{"compound": "clean GaAs(110)", "system": "reaction PH3(g) → PH2* + H* (dissociative adsorption; PH2 goes to the Ga atom and H to the P atom) at two bonded surface atoms (bare Ga and bare P), 1.35 nm² cell", "method": "r2SCAN+rVV10", "R(P-Ga) in the transition-state geometry, new bond [Å]": 2.38, "R(H-P) in the transition-state geometry, new bond [Å]": 1.71, "TS bond length of the P–H bond that is cleaved [Å]": 1.75, "lower bound on ν‡ (imaginary mode, absolute value) [cm⁻¹]": 962}